1. neutral Os atom interacting with a neutral Hg atom in vacuum, lowest electronic state identified: scalar-relativistic r2SCAN energy of the next electron configuration found above the lowest (0.45 Å apart) 0.95 eV, energy of the next electron configuration found above the lowest (0.6 Å apart) 0.35 eV, energy of the next electron configuration found above the lowest (0.7 Å apart) 0.12 eV, energy of the next electron configuration found above the lowest (0.8 Å apart) 0.18 eV, energy of the next electron configuration found above the lowest (0.9 Å apart) 0.58 eV, energy of the next electron configuration found above the lowest (1 Å apart) 0.12 eV